Calculated properties

Formula; Space group; System; Theory; Remark; Result
Ti6Ta2Mo; P-3, trigonal; (11-20) face, 11.8 Å thick film; r²SCAN+SOC; -; work function 3.49 eV
Y3ScO6; R-3, rhombohedral; substitutional Ni impurity at the Sc site (site 1 of 2), 1 out of 4; r2SCAN meta-GGA; doubtful; "net spin moment of the cell 3 μB; largest spin moment on one atom 2.061 μB"
ordered CaRh2In0.5Ga1.5; P-4m2, tetragonal; neutral In-on-Rh antisite defect (site 1 of 3), simulation box of 30 atoms; HSE06 hybrid DFT; -; density of states within about 0.4 eV of the Fermi level 0.342 states/eV per atom
Fe4NiPt5Cu2; I4/mmm; -; SevenNet-0 (machine-learned potential); -; "shear modulus (Hill average) 46.13 GPa; Young's modulus (Hill average) 127.9 GPa; highest zone-centre vibration of the computed cell 227.4 cm⁻¹; energy of mixing from Fe2Ni3Cu and Fe2Pt3Cu in the P4/mmm structure 19.78 meV/atom; Poisson's ratio (Hill average) 0.386; longitudinal speed of sound in a polycrystal 4.166 km/s"